{"formula": "InGaZnO4", "sg": "P2/m", "case": "vacancy of O, Ga and Zn ordered in rows, charge 0, on the O site with 2 Ga at 1.88 to 2.15 Å and 2 Zn at 1.97 Å, atom: Ga with 4 O at 1.95 to 2.19 Å, 1.6 Å from the defect", "xc": "r²SCAN ΔSCF", "remark": "such values missed their lab check, which had only other elements", "core-level Ga 2p binding-energy shift (relative to the perfect crystal) [eV]": -0.42, "initial-state part of the Ga 2p shift (relative to the perfect crystal) [eV]": 0.15, "final-state (screening) part of the Ga 2p shift (relative to the perfect crystal) [eV]": -0.57}
{"formula": "non-crystalline Ga₂O₃", "case": "Ga atom (with a share of the trapped electrons; neighbours O at 1.88, 1.96 and 1.99 Å; nearest metal Ga at 2.41 Å; 1.9 Å from the defect) at an O vacancy holding one H (charge -1; as H on metal; the missing O was bonded to 3 Ga; nearest metals Ga at 1.7 Å, Ga at 1.9 Å, Ga at 2.3 Å, Ga at 3.4 Å and Ga at 3.6 Å)", "xc": "r²SCAN ΔSCF", "remark": "not checked against measurements; a learned potential made the glass; metals trap two of the electrons, and in HSE06 such forms are almost never as stable as charge +1; without the cell's charged background, about 0.2 eV higher per unit of positive charge", "core-level Ga 2p binding-energy shift (relative to its element's mean in the defect-free film) [eV]": -0.55}